Computed values

Compound	Space group	System	Functional	Remark	Result
TaRu	Cmmm	-	DFT (LDA)	-	density of states within about 0.4 eV of the Fermi level 0.849 states/eV per atom
diamond-structure Pb	Fd-3m	-	DFT-PBEsol	-	density of states within about 0.4 eV of the Fermi level 0.299 states/eV per atom; highest zone-centre vibration of the computed cell 113.6 cm⁻¹
LaCo2Sb2	Fmmm	-	WC	-	density of states within about 0.4 eV of the Fermi level 0.731 states/eV per atom; spin polarisation near the Fermi level -33.48 %; largest spin moment on one atom 0.883 μB
ordered WIn0.5Ga0.5O4	Imm2	3 GPa	hybrid DFT (HSE06)	-	density of states within about 0.4 eV of the Fermi level 0.298 states/eV per atom
ordered SrNi2Si0.5Ge1.5	Amm2	-	HSE03	-	density of states within about 0.4 eV of the Fermi level 0.470 states/eV per atom; energy of mixing from SrNi2Si2 and SrNi2Ge2 in the I4/mmm structure -2.210 meV/atom
ZrNb5C6	P4/mmm	-	rMS-RPBEl	-	density of states within about 0.4 eV of the Fermi level 0.341 states/eV per atom
SnW4S3Se7	P3m1	-	DFT (r2SCAN)	-	density of states within about 0.4 eV of the Fermi level 0.366 states/eV per atom
ScGa3Se4Te2	C2	-	DFT (r2SCAN)	-	density of states within about 0.4 eV of the Fermi level 0.314 states/eV per atom
Co2RhNi3Mg6	Immm	-	TM	-	density of states within about 0.4 eV of the Fermi level 0.719 states/eV per atom
BaCa2Sr3F6	C2/m	-	hybrid DFT (HSE06)	-	density of states within about 0.4 eV of the Fermi level 0.345 states/eV per atom; energy of mixing from BaSrF2 and CaSrF2 in the R-3m structure 13.12 meV/atom
LaCo2Ga5	Immm	-	SG4	-	density of states within about 0.4 eV of the Fermi level 0.554 states/eV per atom
ordered LiNi2As0.5P1.5	Amm2	-	DFT (LDA)	-	density of states within about 0.4 eV of the Fermi level 0.516 states/eV per atom
PtSe	P4_2/mmc	-	optB88-vdW	-	density of states within about 0.4 eV of the Fermi level 0.390 states/eV per atom; highest zone-centre vibration of the computed cell 267.0 cm⁻¹
Cu2CdGeTe2Se2	Fmm2	-	rev-vdW-DF2	-	density of states within about 0.4 eV of the Fermi level 0.217 states/eV per atom
Y5Si2O12	C2/m	-	WC	-	density of states within about 0.4 eV of the Fermi level 0.515 states/eV per atom
Sc4Ga5Si3	Cm	-	DFT (r2SCAN)	-	density of states within about 0.4 eV of the Fermi level 0.507 states/eV per atom; highest zone-centre vibration of the computed cell 326.3 cm⁻¹
WSe2O	P4/mmm	-	DFT (r2SCAN)	-	density of states within about 0.4 eV of the Fermi level 0.328 states/eV per atom; highest zone-centre vibration of the computed cell 805.9 cm⁻¹
ordered W0.4Mo0.6	Fmmm	-	DFT (r2SCAN)	-	density of states within about 0.4 eV of the Fermi level 0.517 states/eV per atom
ordered Zr0.5Ti0.5Si	Amm2	-	r2SCAN+D3(BJ)+SOC	-	density of states within about 0.4 eV of the Fermi level 0.381 states/eV per atom; energy of mixing from ZrSi and TiSi in the Cmcm structure 44.25 meV/atom
Ti4SnS5Se5	P3m1	-	rVV10	-	density of states within about 0.4 eV of the Fermi level 0.362 states/eV per atom; shear modulus (Hill average) 21.39 GPa; Young's modulus (Hill average) 53.95 GPa; elastic constant C11 114.1 GPa; elastic constant C12 28.74 GPa; elastic constant C13 15.63 GPa
Sc2HfInC	P4/mmm	-	hybrid DFT (HSE06)	-	density of states within about 0.4 eV of the Fermi level 0.329 states/eV per atom
Y3C2	C2/m	-	optPBE-vdW	-	density of states within about 0.4 eV of the Fermi level 0.483 states/eV per atom
BaAg3Ga	I4mm	-	OFR2	-	density of states within about 0.4 eV of the Fermi level 0.475 states/eV per atom
ordered Ta0.5Nb0.5PtS3Se	Cm	-	GFN1-xTB (tight binding)	doubtful: it relaxed to a cell whose proportions differ from the given one's by over 8%	density of states within about 0.4 eV of the Fermi level 0.513 states/eV per atom; highest zone-centre vibration of the computed cell 368.6 cm⁻¹